At the MACE-MPA-0 (machine-learned potential) level, the (001) surface of K3WS4 in I-43m (7.6 Å film) shows a surface energy σ of 0.21 J m-2.
According to r2SCAN meta-GGA, a (112̄0)-oriented surface of Pt₃Ni in R3̄m (thickness t = 6.8 Å) has a surface energy σ of 2.20 J m-2.
At the DFT (PBEsol) level, the (100) surface of Sr2TaO4 in I4/mmm (4.0 Å film) shows a surface energy σ of 0.84 J m-2.
According to r2SCAN+SOC, a (112̄0)-oriented surface of VTa₂NbC₄ in R3̄m (thickness t = 7.7 Å) (remark: doubtful: it includes the strain energy of another functional's geometry) has a surface energy σ of 3.37 J m-2.
At the r2SCAN+rVV10 level, a (101)-oriented surface of SrNi₄In₂ in I4/mcm (thickness t = 11.0 Å) (remark: doubtful: it includes the strain energy of another functional's geometry) shows a surface energy σ of 1.38 J m-2.
According to DFT (PBEsol), a (110)-oriented surface of Sc₄TiIr₅ in P4/mmm (thickness t = 8.7 Å) has a surface energy σ of 2.09 J m-2.
At the HSE06 hybrid DFT level, a (001)-oriented surface of YAgS₂ in P4̄2₁m (thickness t = 8.2 Å) shows a surface energy σ of 0.53 J m-2.
According to r2SCAN meta-GGA, a (110)-oriented surface of half-Heusler NaCdAs (thickness t = 9.2 Å) has a surface energy σ of 0.40 J m-2.